Simulation summary

clean Cu(111) surface after addition of 6.1 F/nm², recoil ejection of CuF from the surface, kick along the outward normal to the group CuF as a whole with ligands that it shared with its neighbours, which has 9 Cu-Cu and 2 F-Cu bonds to the surface and whose Cu lies 1.44 Å below the highest atom, 0.66 nm² cell at 0 K, one trajectory after a recoil of 5.356 eV; r2SCAN molecular dynamics (remark: may be off, as the trajectory didn't conserve energy well); force pulling the CuF back (at 15.46 fs): 1.79 eV/Å; force pulling the CuF back (at 31.11 fs): 1.57 eV/Å; force pulling the CuF back (at 47.9 fs): 1.54 eV/Å; force pulling the CuF back (at 70.34 fs): 1.37 eV/Å; force pulling the CuF back (at 93.23 fs): 0.87 eV/Å; force pulling the CuF back (at 119.38 fs): 0.55 eV/Å